DFT results

Compound, Symmetry, System, experiment, Method, Remark, Result
In3As2Sb, I-4m2, -, -, PET-MAD-S 1.6 (machine-learned potential), -, arithmetic mean of the Voigt and Reuss shear moduli 23.31 GPa; E_Hill 60.69 GPa; single-crystal elastic constant C11 86.79 GPa; single-crystal elastic constant C12 24.57 GPa; single-crystal elastic constant C13 41.27 GPa; single-crystal elastic constant C33 71.33 GPa
NaVO2, C2/m, -, -, PBEsol, -, shortest O–X distance (X in the first shell) 2.009 Å; longest O–neighbour distance in the first coordination sphere 2.050 Å
MgRu, P4/mmm, -, -, WC, doubtful: the cell is unstable against strain in DFT, single-crystal elastic constant C11 154.3 GPa; single-crystal elastic constant C12 168.1 GPa; single-crystal elastic constant C13 93.44 GPa; single-crystal elastic constant C33 204.9 GPa; single-crystal elastic constant C44 68.52 GPa
magnesium tin nitride, R3m, "under biaxial strain of +3% in the (11-20) plane, other dimensions fixed", -, PET-MAD-S 1.6 (machine-learned potential), -, E_strained − E_unstrained 22.04 meV per atom; mean in-plane stress (negative in compression) 7.875 GPa
CrZrHfN3, I4mm, -, -, r2SCAN, "doubtful: differences from other cells or methods may come from unequal k-meshes, smearings or other settings", largest local spin magnetic moment μ_spin 2.740 μ_B
wurtzite cadmium telluride, -, -, "CdTe (F-43m): shear modulus 13.9 GPa (polycrystal), Young's modulus 38.1 GPa (literature aggregate value)", revPBE, -, arithmetic mean of the Voigt and Reuss shear moduli 13.09 GPa; E_Hill 34.54 GPa; single-crystal elastic constant C11 50.42 GPa; single-crystal elastic constant C12 25.11 GPa; single-crystal elastic constant C13 19.30 GPa
Ge2Al2O5, P-3m1, -, -, rVV10, without LO-TO splitting, top zone-centre optical mode 628 cm⁻¹
MnP-type nickel monosilicide, Pnma, +6.75% [100]/[001] shear strain, -, MACE-MPA-0 (machine-learned potential), -, E_strained − E_unstrained 21.89 meV per atom; shearing stress (τ) 8.381 GPa
Al3Co2Ti, P-3m1, -, -, MACE-MPA-0 (machine-learned potential), -, single-crystal elastic constant C44 50.94 GPa; VRH Poisson's ratio 0.313; polycrystalline P-wave velocity 5.823 km s⁻¹; transverse acoustic velocity vT in polycrystalline form 3.036 km s⁻¹; Debye temperature ΘD from the average sound velocity 422.9 K
AlBN2, P3m1, at 20 GPa, -, LDA, -, reciprocal of the direction-averaged inverse hole effective mass 1.013 mₑ
Hf2PbBaO6, Cm, -, -, r2SCAN, -, Hf-site bond length averaged over the 6 nearest neighbours 2.079 Å
Mn3SSe2, C2/m, -, -, LAK, -, reciprocal of the direction-averaged inverse hole effective mass 0.346 mₑ; largest local spin magnetic moment μ_spin 4.305 μ_B